Simulation summary

| formula | system | method | remark | result |
|---|---|---|---|---|
| polar orthorhombic (Pca21) HfO2 with La on 3.12% of the cation sites and Nb on 3.12% of the cation sites | stress-free, one quasi-random Hf30LaNbO64 cell, uniform polarization reversal with the polar and spacer layers swapping roles | DFT-LDA | the same calculation in r2SCAN+rVV10 missed its lab check; another path to the same state is lower; real films switch at far lower fields | intrinsic coercive field from max. dE/dP along the path, forward switching 19.1 MV/cm; homogeneous-switching coercive field from the path's steepest slope, backward 19.6 MV/cm |
| the Σ53 (720)[001] symmetric tilt grain boundary in fcc Al | - | PBEsol + Landauer transport | the same calculation in r2SCAN missed its lab check | RA product 0.295 fΩ m²; R̄ 31.0 %; area-normalised Landauer conductance, G/A 1.049 ×10¹⁵ S/m² |
| electron-impact ion-pair formation of Fe⁺ and Br⁻ from gas-phase FeBr | - | r2SCAN-D4//ωB97X-D3(BJ) | not checked against measurements; a ground state's spin is unsure | minimum energy thermochemically required for the reaction at 0 K 7.72 eV |
| loss of OAc from TaCl<sub>4</sub>(OAc) to give TaCl<sub>4</sub> in the gas phase | - | PBE0-D3(BJ)//ωB97X-D3(BJ) | not checked against measurements | bond cleavage energy at 0 K 4.13 eV |
| amorphous phase of InGaZnO<sub>4</sub> (3 K/ps quench) | In atom (bonded to 5 O; 3.21 Å from the defect) at interstitial H (charge +1; as a hydroxyl; nearest metals Zn at 2.6 Å, Ga at 2.6 Å, Zn at 2.7 Å, In at 2.8 Å and In at 3.2 Å) | LAK on r2SCAN geometries | such values missed their lab check, which had only other elements; a learned potential made the glass; includes a lasting rearrangement of the glass | ¹¹⁵In nuclear quadrupole coupling constant (C_Q) 186 MHz |
| Rh/TaN/Rh via interface, fcc Rh(111) on both sides, with 11 atomic planes of Ta-terminated rock-salt TaN(111) | films in order from the bottom, supercell of 4/3/4 surface cells, strained ≤ 0.1% to match, close-packed rows of each film at 30° then 30° to those of the film below, lower and upper leads as twin variants | DFT (r2SCAN) | an idealized interface; a lower structure may exist | net Bader charge per unit area of the lower Rh -6.9 e/nm²; net Bader charge per unit area of the TaN 13.8 e/nm²; areal Bader charge density of the top Rh -6.9 e/nm² |
| bare TiN(100) | inhibitor layer of butanal (bound by butanal → C4H7O* + ½ H2), 1.78 nm² cell | RPBE//r2SCAN+rVV10 | r2SCAN+rVV10 missed its lab check on layers' densities and losses | reaction energy per molecule for raising the grafting density from 4.5 to 5 nm⁻² -0.27 eV; reaction energy per molecule for raising the grafting density from 5 to 5.6 nm⁻² 1.36 eV |
| the reaction 6 Al(C2H5)3(g) + 1/2 [ScCl3]2(g) → Al3Sc(s) + 3 Al(C2H5)2Cl(g) + 12 C2H4(g) + 6 H2(g) | - | ωB97M(2) with measured sublimation enthalpies and rev-vdW-DF2's formation energy of the solid | the same calculation in ωB97M-V missed its lab check | Δ<sub>r</sub>H(298 K) 9.62 eV |